Simulation summary

the aqueous reaction Si(NH2)3(NHSiF3) + H3PO4 → SiF3(NH2) + Si(NH2)3(OP(O)(OH)2), undissociated molecules at 1 mol/L in pure water, no explicit solvent
functional: LC-ωPBE-D3(BJ)/SMD//B3LYP-D4
remark: checked against only a few measurements
Gibbs free energy of reaction at 25 °C: -78.3 kJ mol⁻¹